HfZrO4 (P21/m)
functional: PBEsol
shortest interatomic distance: 2.059 Å